Simulation summary

GAM gives La_Ba in BaCa2Au2 [Cmc2_1] (1 in 6) a D(E) averaged from about 0.4 eV below to about 0.4 eV above EF of 0.941 states/eV per atom.

HSE06 gives Se_S (site 6 of 8) in CdZn7S8 [Pm] (1 in 16) a substitutional energy of 0.3 eV.

LDA gives MnFeCo6Ga4 [I4/mmm] (remark: doubtful: it includes the strain energy of another functional's geometry) an energy relative to the composition-weighted average of FeCo3Ga2 and MnCo3Ga2 in their P4/mmm forms of -1.202 meV per atom.

HSE06+D3(BJ) gives W_Mo (site 3 of 4) in TaMo4Se10 [P1] (1 in 8) a D(E) averaged from about 0.4 eV below to about 0.4 eV above EF of 0.238 states/eV per atom.

HSE06 gives Mg2CdHgTe2Se2 [P1] (remark: doubtful: it includes the strain energy of another functional's geometry) an energy relative to the composition-weighted average of Mg2CdHgTe4 and Mg2CdHgSe4 in their I-4 forms of 7.597 meV per atom.

HSE06 predicts that a neutral Ru interstitial in Sc3RuGa2Al3 [P31m] (27-atom cell) has a D(E) averaged from about 0.4 eV below to about 0.4 eV above EF of 0.346 states/eV per atom.

LDA gives LaAuAlGa5 [P4mm] (remark: doubtful: it includes the strain energy of another functional's geometry) an energy relative to the composition-weighted average of LaAuGa6 and LaAuAl6 in their P4/mmm forms of 25.55 meV per atom.

HSE12s gives the (001) facet of TiPdP [Pnma] (7.3 Å film) a work function φ of 3.7 eV.